Simulation summary

AlGaSTeSe (space group P1, triclinic), P1-ordered, unlike-pair fraction 43%
functional: DFT-PBEsol
heat of formation: -0.60 eV per atom

Cu$_{12}$PtNi (space group P-1, triclinic)
functional: r2SCAN+rVV10
remark: doubtful: it includes the strain energy of another functional's geometry
heat of formation: -0.03 eV per atom

CoRu$_3$NbTi$_3$ (space group P4mm, tetragonal)
functional: MACE-MPA-0 (machine-learned potential)
heat of formation: -0.56 eV per atom

TiRu5CoAl5 (space group I-4m2)
functional: PET-OMat-S (machine-learned potential)
heat of formation: -0.67 eV per atom

Cd3Al2P4 (space group C2/c)
functional: DFT-r2SCAN
heat of formation: -0.29 eV per atom

MoZrNbN2 (space group R3m)
functional: DFT-r2SCAN
heat of formation: -1.10 eV per atom

CrV$_2$TiN$_4$ (space group Cmmm, orthorhombic)
functional: DFT-HSE06
remark: doubtful: it includes the strain energy of another functional's geometry
heat of formation: -1.33 eV per atom

Zn$_3$MgS$_2$Se$_2$ (space group Pmm2, orthorhombic)
functional: DFT-PBEsol
heat of formation: -0.87 eV per atom

C42F28 (space group P-1)
functional: PBEsol+D3(BJ)
remark: doubtful: it includes the strain energy of another functional's geometry
heat of formation: -0.62 eV per atom

RhCsS$_2$ (space group R3m, rhombohedral)
functional: BEEF-vdW
heat of formation: -0.72 eV per atom

NaIn2Br3 (space group Immm)
functional: DFT-r2SCAN
heat of formation: -1.16 eV per atom

SrPtPb (space group P63/mmc)
functional: DFT-HSE06
remark: doubtful: it includes the strain energy of another functional's geometry
heat of formation: -0.70 eV per atom